According to PET-OMAD-S (machine-learned potential), AgCd2AlSe4 (space group Cm) has a mean atomic volume of 26.1 Å^3/atom.
According to PBEsol, CaRhCoP2 (space group I-4m2) (pressure: 4 GPa) has a mean atomic volume of 14.1 Å^3/atom.